First-principles data

r²SCAN predicts that CoFe4Ga in Cm, monoclinic (remark: doubtful: the cell and its end members may not have kept one structure) has an energy of mixing from Co5Ga and Fe5Ga in the C2/m structure of -60.86 meV/atom.
r²SCAN predicts that Co3Fe2Ga in C2/m, monoclinic (remark: doubtful: the cell and its end members may not have kept one structure) has an energy of mixing from Co5Ga and Fe5Ga in the C2/m structure of -92.46 meV/atom.